1. bare cubic TaN(100), distorted, surface Ta atom (bonded to H and 5 N; 0.7 Å below the adsorbate-free surface's top heavy atom; one of 2 alike) beside intact adsorbed SiH2(NHtBu)2, coverage 0.65 per nm²: r2SCAN on r2SCAN+rVV10 geometries (remark: the thin slab distorts; the surface is metastable, as it has a lower form) Bader atomic charge q(Ta) in the electronic ground state 1.70 e, Bader atomic charge q(Ta) in the core-hole final state, hole charge counted 1.20 e, range of initial-state Ta 4f7/2 core-level shifts among like atoms (max − min) 0.21 eV